Computed values

Formula, Symmetry, System, Functional, ²⁷Al quadrupolar coupling constant [MHz], Electric field gradient asymmetry parameter, Local spin population from Voronoi analysis [electrons], s contribution to the site's PAW-sphere spin magnetisation [electrons], Integrated p spin density inside the atomic PAW sphere [electrons], d-projected spin magnetization within the atom's PAW sphere [electrons]
α-Al2O3, R-3c, "N_{O}-N_{O} associate, charge +2, spin 1, about C1 symmetry, nucleus: Al with 4 O at 1.74 to 2.08 Å and 2 N at 1.94 to 2.08 Å, 1.94 Å from the atom with the most spin", HSE, 6.79, 0.71, 0.042, -0.001, 0.007, 0.017
AlN, -, "V_{Al} center, charge 0, spin 3/2, about C3v symmetry, nucleus: Al with 4 N at 1.87 to 1.89 Å, 1.88 Å from the atom with the most spin, mean of 3 alike", HSE, 2.83, 0.87, 0.003, -0.002, -0.003, 0.004